1. Hf2Nb2CN3 (space group P-3m1, No. 164): DFT-PBEsol phonon-limited resistivity at 300 K 42.0 μΩ cm
2. Ti4Ru3Al (space group Pmmm, No. 47): DFT (LDA) density of states within about 0.2 eV of the Fermi level 0.498 states/eV per atom
3. Ca2ScNbO6 (space group R-3, No. 148), lattice fixed to that of Sr2ScNbO6: vdW-DF3-opt2 computed band gap 3.17 eV
4. AgMg2InO4 (space group I-42m, No. 121): WC (remark: doubtful) hole mass (harmonic mean over directions) 2.160 m_e
5. Ba3SrMg2P4 (space group Cm, No. 8): DFT-r2SCAN volume 29.7 Å³ per atom
6. BaAgBSe3 (space group C2/m, No. 12), pressure: 6 GPa: DFT-HSE06 computed band gap 1.52 eV
7. CsZn4BiAs2 (space group P4/mmm, No. 123), pressure: 0.5 GPa: DFT-PBEsol density of states within about 0.2 eV of the Fermi level 0.161 states/eV per atom
8. Y2In2AlN5 (space group R-3m, No. 166): MGGAC electron effective mass 0.45 electron masses
9. AgCuHgSnSe4 (space group I-4, No. 82): DFT-r2SCAN volume 26.3 Å³ per atom
10. trigonal lithium hexafluorozirconate: DFT-r2SCAN density 3.719 g/cm³, mean distance to the nearest neighbour 1.999 Å, lattice constant a 4.938 Å, lattice constant c 4.632 Å, mean distance from the Zr site to its 6 nearest neighbours 2.027 Å; vs experiment: a = 4.98, c = 4.66 Å
11. LaZrSbO6 (space group P312): DFT-HSE06 computed smallest direct gap 5.079 eV
12. PtNi2Pb (space group I-4m2, No. 119): MACE-MPA-0 (machine-learned potential) formation energy 0.08 eV per atom